Computed values

## Ga3TeSe2 in #8, biaxial ε_∥ = -0.5%, (001) plane
r2SCAN+D3(BJ) results
E(ε) − E(0): 0.280 meV/atom
mean biaxial stress (tension positive): -0.340 GPa

## Be4CsAs3 in #123
r2SCAN results
ΔE_f: -0.35 eV atom⁻¹

## InIrTaLi in #216, at the lattice parameters of LiTaIrAl
PBEsol results
computed band gap: 0.94 eV

## Zr3Zn in #187
MS-PBEl results
ΔE_f: 0.02 eV atom⁻¹

## AlGaTi in #129
MACE-MPA-0 (machine-learned potential) results
elastic modulus C44: 34.08 GPa
polycrystalline Poisson's ratio ν (Hill average): 0.276
longitudinal wave velocity of the polycrystalline aggregate: 5.677 km s⁻¹
transverse elastic wave velocity in the polycrystal: 3.156 km s⁻¹
Debye temperature from elastic constants: 416.3 K

## CoFe2 in #139, at a pressure of 16 GPa
r2SCAN+rVV10 results
average volume per atom: 10.6 A^3/atom

## Hg3CdSeTe3 in Pmm2
r2SCAN results
ΔE_f: -0.29 eV atom⁻¹

## SnGe8Pb3 in #25, at a pressure of 1 GPa
PBEsol results
density of states N(E) averaged over approximately E_F ± 0.4 eV: 0.173 states/eV per atom

## Ga2Al3PAs4 in #44, at a pressure of 1 GPa
PBEsol+D3 results
computed band gap: 1.35 eV

## AlGaIn2P4 in #8
r2SCAN results
ΔE_f: -0.47 eV atom⁻¹

## HgSn2PbTe4 in #10
r2SCAN results
lattice parameter a: 7.781 Å
lattice parameter b: 4.472 Å
lattice constant c: 7.815 Å
theoretical density: 7.523 g/cm3
average distance from each atom to its closest neighbor: 3.142 Å
β (conventional cell): 110.3 °

## ZrRhNiCu in Pmmm, +4.5% uniaxial strain along [001]
r2SCAN results
remark: without LO-TO splitting
highest-frequency Γ mode without LO–TO splitting: 226 cm⁻¹